First-principles data

| compound | space group | case | measured | functional | remark | calculated band gap [eV] |
|---|---|---|---|---|---|---|
| TaB₂ | Pmmn | - | TaB2 (phase not stated): band gap = 0 eV (metallic, no gap) | r2SCAN+rVV10 | - | 0.00 |
| Cu3AsSe4 | I-42m | +1.6% uniaxial strain along [001], other dimensions held | unstrained Cu3AsSe4 (I-42m): band gap = 0.88 eV (298 K) | HSE06 | doubtful | 0.36 |
| YSc₆InN₈ | Cmmm | - | - | BEEF-vdW | - | 0.50 |
| Hf₂In₂N | R3̄m | at the lattice parameters of Ti₂In₂N | - | HSE06 | - | 0.00 |
| LuZr₃Al₈ | P3m1 | - | - | HSE06 | - | 0.00 |
| Y₃CuNi₂ | P4/mmm | - | - | HSE06 | - | 0.00 |
| Sc₆AlN₇ | Immm | ε_biax = +1.6% in the (001) plane | - | PBEsol | doubtful: the gap is so narrow that the bands may be crossed or inverted | 0.04 |
| Ti₄AgAl₅ | P4/mmm | - | - | HSE03 | - | 0.00 |
| zinc-blende BeSe | F4̄3m | - | band gap = 4.3 eV (adamantine, 300 K) | DSH | - | 4.07 |
| HgGaCl₄ | P1̄ | - | - | RS-DDH | - | 4.81 |
| SnCd₂Zn₂Te₅ | R3m | - | - | LDA | - | 0.51 |
| La₂GeCN₄F₂ | C2/m | - | - | LDA | - | 2.08 |